DFT results

With HSE06 (relaxed in HSE06) + transition-state theory with r²SCAN prefactors, we obtain for the chlorine-on-oxygen substitutional defect in InGaZnO4 (amorphous, low density, 5.53 g/cm³) (average over sites) (remark: a learned potential made the glass; not checked against measurements; a lower hop is often missed; one hop doesn't show how mobile it is) a log10 of the Cl hopping rate in s⁻¹ over the lowest barrier, charge state +1, at 100 °C of 0.1, a log10 of the Cl hopping rate in s⁻¹ over the lowest barrier, charge state +1, at 250 °C of 3.8 and a log10 of the Cl hopping rate in s⁻¹ over the lowest barrier, charge state +1, at 400 °C of 5.9. Calculations on fluorine incorporated in place of oxygen in an amorphous Ga-Zn-O network (Ga-to-Zn ratio of 2 to 1) (average over sites) with DD-PBE0 + transition-state theory with r²SCAN prefactors (remark: a learned potential made the glass; not checked against measurements; a lower hop is often missed; one hop doesn't show how mobile it is) yield a log10 of the F hopping rate in s⁻¹ over the lowest barrier, charge state +1, at 100 °C of -8.6, a log10 of the F hopping rate in s⁻¹ over the lowest barrier, charge state +1, at 250 °C of -2.4 and a log10 of the F hopping rate in s⁻¹ over the lowest barrier, charge state +1, at 400 °C of 1.0.